Simulation summary

rhombohedral TiSiC2 in R3m, Hf atom occupying a Ti lattice site, -1% biaxial strain in the (0001) plane (indexed on the ordered cell), 1 in 16 / PBEsol / substitution energy: 0.34 eV
tetragonal TaSiAs in P4/nmm, Mn atom occupying a Ta lattice site, 1 of 8 replaced / PBEsol / substitution energy: 1.70 eV
trigonal Ga2AlAs2Sb in P3m1, Fe atom occupying a Ga lattice site (next to 1 As and 3 Sb), 1 of 8 replaced / PET-OMat-S (machine-learned potential) / substitution energy: 1.63 eV
SnGeTiSiO8 in Imm2, P substituting for O (next to 1 Ge, 1 Si and 1 Ti), 1 in 24 / PBEsol / substitution energy: 6.17 eV